Calculated properties

Crystal & Symmetry & System & Functional & Result \\
\hline
trigonal ZnRhF6 & P-3, no. 147 & - & DFT-PBEsol & ΔE_f -1.7 eV/atom \\
triclinic SnGe2C3Si2 & P1, no. 1 & - & r²SCAN0 & calculated minimum direct band gap 1.370 eV \\
Zr2PtS6 & P-31m & +1% biaxial strain in the (0001) plane & HSE06+D3 & average volume per atom 23 Å^3/atom \\
Sc4ZrO & C2/c & - & MACE-MPA-0 (machine-learned potential) & average volume per atom 20 Å^3/atom \\